Task: estimate the HSE06 on r²SCAN geometries result for an O atom (bonded to 2 Ga and 1 Zn; 2.89 Å from the defect) at an O vacancy holding one H (charge -1; as H on metal; the missing O was bonded to 1 In, 2 Ga and 1 Zn; nearest metals Ga at 1.9 Å, Ga at 2.2 Å, In at 2.3 Å, Ga at 2.9 Å and Zn at 3.0 Å) in amorphous InGaZnO4 of low density (4.75 g/cm³) (remark: such values missed their lab check; a learned potential made the glass; metals trap two of the electrons, and in HSE06 such forms are almost never as stable as charge +1).
Answer: quadrupole coupling C_Q of ¹⁷O 4.98 MHz